First-principles data

crystal & symmetry & case & theory & remark & result \\
\hline
TaCuAl & Imma & - & r2SCAN meta-GGA & - & volume 14.3 Å³ per atom \\
In$_5$Ga$_2$P$_6$As & R3m & - & r2SCAN meta-GGA & - & calculated band gap 0.54 eV \\
Li$_2$ReBr$_6$ & P-31m & - & DFT-LDA & not the ground state & magnetic moment 0.33 μB per atom \\
TaNbNi2Si2 & Pmn21 & at 8 GPa & HISS & - & calculated band gap 0.00 eV \\
URuSb$_2$ & P4/nmm & - & DFT (PBEsol) & - & volume 21.0 Å³ per atom \\
La2Fe2CoPtB4 & C222 & +1.5% uniaxial strain along [001], other dimensions held & HSE06 hybrid DFT & - & density of states within about 0.2 eV of the Fermi level 0.273 states/eV per atom; energy relative to the unstrained cell 3.412 meV/atom; uniaxial stress, positive in tension 5.065 GPa \\
CsSnH & P2$_1$/m & - & r2SCAN0 & - & calculated smallest direct gap 2.030 eV \\
AmOBr & - & sheet, +0.75% biaxial strain in its plane & DFT (PBEsol) & - & mean distance to the nearest neighbour 2.584 Å; height between the outermost atoms 5.596 Å; shortest distance from O to its first shell of neighbours 2.286 Å; longest distance from O to its first shell of neighbours 2.286 Å \\
Rb$_2$CaSe$_2$O$_8$ & R-3m & on the lattice of Rb2PbSe2O8 & HSE06 hybrid DFT & - & elastic constant C33 45.31 GPa; elastic constant C44 12.47 GPa; Poisson's ratio (Hill average) 0.282; longitudinal speed of sound in a polycrystal 3.518 km/s; transverse speed of sound in a polycrystal 1.938 km/s; elastic Debye temperature 251.2 K \\
CdPb$_4$Se$_5$ & I4/mmm & +2% biaxial strain in the (110) plane, other dimensions held & HSE06 hybrid DFT & - & electron effective mass 0.23 electron masses \\
Fe$_3$Co$_2$ & P-3m1 & -4.5% biaxial strain in the (0001) plane & PBEsol+DMFT & - & largest lasting moment of a d shell in the paramagnet 2.235 μB; largest instantaneous moment of a d shell 2.556 μB \\
ordered Rb$_{1.5}$K$_{0.5}$CuSb & Pm & -1.2% uniaxial strain along [100] & r2SCAN meta-GGA & doubtful & hole mass (harmonic mean over directions) 1.999 m_e \\